Computed values

Crystal	Symmetry	Case	Theory	Remark	Result
LiNbO3-type MnTiO3	-	(0001) plane strained biaxially by -1.5%	MACE-MPA-0 (machine-learned potential)	-	energy difference ΔE with respect to the unstrained lattice 5.290 meV per atom; mean in-plane normal stress in the tension-positive convention -4.973 GPa
tetragonal Zn5Se4Te	I-4m2	applied [110]–[001] shear of +4.5%	r2SCAN meta-GGA	-	conduction-band effective mass 0.12 m0
B2 NiTi	-	-	DFT (PBE)	-	average DOS within approximately ±0.2 eV of the Fermi level 1.422 states/eV per atom; mean Fermi velocity ⟨v_F⟩ 3.324 10⁵ m/s
orthorhombic Sn5SSe2Te2	Imm2	-	DFT (PBE)	-	cell volume per atom 30 Å^3/atom
hexagonal HfMoN2	P-6m2	under 3 GPa pressure	LAK	-	cell volume per atom 11 Å^3/atom
hexagonal Ti6BSi2	P-62m	-	DFT (PBE)	-	average DOS within approximately ±0.2 eV of the Fermi level 0.662 states/eV per atom
monoclinic Pt2Pd2GeSi3	Pm	-	PET-OMAD-S (machine-learned potential)	-	cell volume per atom 15 Å^3/atom
tetragonal GeSb2S2Te2	I-4m2	-	DFT (PBE)	doubtful: it includes the strain energy of another functional's geometry	formation energy per atom 0.0 eV atom⁻¹